Computed values

Compound; Space group; System; Method; Remark; Result
free-standing (112) slab of tetragonal (P42/nmc) HfO2 with 8 cation layers; -; H2O adsorbed on both surfaces at 2 per 36 Å² each, indexed to lattice parameters 3.6, 3.6 and 5.2 Å; one-shot HSE06 on r2SCAN+rVV10 orbitals and geometries; "the same calculation in r2SCAN+rVV10 missed its lab check; it may have no barrier to the lower form; only metastable"; surface energy (mean of both faces, relative to the crystal and free H2O at 0 K) 0.06 J/m²
silicon (Si); Fd-3m; Cl interstitial at the perfect 60° dislocation, Burgers vector 1/2⟨110⟩, line along ⟨110⟩, glide plane (111), core structure: glide set, with a 5/7 ring and its core atoms paired along the line, one defect per 15.4 Å of line; HSE06 on r2SCAN geometries; not checked against measurements; "most stable charge state (at the core, Fermi level at mid-gap) 1 e; most stable charge state (in the bulk, Fermi level at mid-gap) 1 e; transition level above the bulk valence band (+1/0, in the bulk) 1.10 eV"
amorphous multicomponent oxide with In, Ga and Zn cations in a mole ratio of 1:2:1; -; "O atom (bonded to 1 In and 2 Ga; 3.02 Å from the defect) at interstitial H (charge -1; as a hydroxyl; nearest metals Ga at 2.4 Å, Zn at 2.6 Å, In at 3.0 Å, Ga at 3.1 Å and Ga at 3.5 Å)"; r2SCAN; "such values missed their lab check; a learned potential made the glass; it may ionize in a larger cell; metals trap two of the electrons, and in HSE06 such forms are almost never as stable as charge +1"; "quadrupole coupling C_Q of ¹⁷O 4.30 MHz; field-gradient asymmetry η 0.54"
OH-terminated α-cristobalite SiO2(101) with 4.9 single Si-OH groups per nm²; -; "band of the skeletal bend at C bonded to three C and O (mixed with the skeletal bend at Hf bonded to two Cl and three O; rock of CH3 bonded to C; one mode per cell) at the reacting site after the step O-HfCl3* + tBuOH → O-HfCl2(OtBu)* + HCl (earlier: HfCl4 binds at O-H and loses Cl as HCl), lateral cell size 1.6 nm²"; PBEsol; "not checked against measurements; the product may have lower forms"; infrared intensity (per cell, field normal to the surface) 0.5 km/mol